Calculated properties

3C-carborundum, vanadium atom occupying a silicon lattice site, 3C polytype, charge -1, spin 1, about Td symmetry, nucleus: C with 4 Si at 1.87 to 1.89 Å, 4.78 Å from the atom with the most spin, mean of 12 alike by HSE06 => ¹³C Fermi contact term a 0.79 MHz, anisotropic ¹³C HFC A_aniso (A∥ = A_iso + 2A_aniso) 0.16 MHz, Voronoi spin population of the atom 0.000 electrons
C (space group Fd-3m), Fe on C's site, charge +1, spin 1/2, about D2d symmetry, nucleus: C with 4 C at 1.54 Å, 3.56 Å from the atom with the most spin, mean of 2 alike by HSE06 => ¹³C Fermi contact term a 0.41 MHz, anisotropic ¹³C HFC A_aniso (A∥ = A_iso + 2A_aniso) 0.55 MHz, Voronoi spin population of the atom 0.000 electrons